Simulation summary

reaction 1/2 TiSi2(s) + SiH2Cl2(g) → 2 Si(s) + 1/2 TiCl4(g) + H2(g); r2SCAN+rVV10//rev-vdW-DF2 (remark: this method missed its lab check, putting depositions too far uphill); E_elec(products) − E_elec(reactants): -0.20 eV; thermodynamic driving force as ΔG of reaction at 200 °C, each gas at 1 bar: -0.42 eV; thermodynamic driving force as ΔG of reaction at 300 °C, each gas at 1 bar: -0.46 eV; thermodynamic driving force as ΔG of reaction at 400 °C, each gas at 1 bar: -0.50 eV